Simulation summary

According to HISS, a (100) film of Hf2Te (about 8 Å thick, with Ti for the outermost Hf) has a calculated band gap of 0.00 eV.
According to HISS, Au2Al [Cmc21, no. 36] has a calculated band gap of 0.00 eV. In experiments on Au2Al (phase not stated), the band gap is 0 eV (metallic, no gap).
At the PBEsol+DMFT level, BaNb4O6 [P4/mmm, no. 123] shows a calculated band gap of 0.00 eV.
At the LDA (VWN) level, HfPd2Au [P4/mmm] shows a calculated band gap of 0.00 eV.
According to HSE06, CuGe [P63/mmc] has a calculated band gap of 0.00 eV.
At the HSE12+SOC level, Pt3ZnPb2 [Cmcm] shows a calculated band gap of 0.00 eV.
At the HSE06 level, a (001)-oriented film of Pd4Au3 (~10 Å thick ({110} of the parent cubic lattice)) shows a calculated band gap of 0.00 eV.
According to HSE06, Pt4Cu3Al(100) [C2/m, no. 12] (5.9 Å thick film) has a calculated band gap of 0.00 eV.
At the HSE06 level, LuPdAu3 [Cm] shows a calculated band gap of 0.00 eV.
At the LDA level, the (10-10) surface of MgNi4Ga3 [R-3m] (3.6 Å film) shows a calculated band gap of 0.00 eV.
At the PBEsol level, a (110)-oriented film of Au8Ag (around 12 Å thick, {100} surface in the parent cubic setting, substitutional Pd on the outermost Au sites) shows a calculated band gap of 0.00 eV.
At the PBEsol level, In4GaP4Sb(010) [Imm2, no. 44] (6.3 Å thick film) shows a calculated band gap of 0.00 eV.